DFT results

CoPtCu4 [P-3m1, No. 164], (10-10) surface, 13.5 Å thick film
functional: r2SCAN+rVV10
D(E) averaged from about 0.2 eV below to about 0.2 eV above EF: 0.475 states/eV per atom
spin polarization around the Fermi energy: -29.93 %
max. atomic spin moment ms: 1.981 μB

Hf4AuGaN2 [P-6m2, No. 187], (11-20) surface, 4.8 Å thick film
functional: HSE06
remark: doubtful: the k-mesh, or the interpolation on it, may be too coarse
D(E) averaged from about 0.2 eV below to about 0.2 eV above EF: 0.476 states/eV per atom

CoCuInBi [Pmc21]
functional: HSE06
D(E) averaged from about 0.2 eV below to about 0.2 eV above EF: 0.437 states/eV per atom

YNi4ZnSn2 [R-3m, No. 166], (11-20) surface, 10.5 Å thick film
functional: GAM
D(E) averaged from about 0.2 eV below to about 0.2 eV above EF: 0.620 states/eV per atom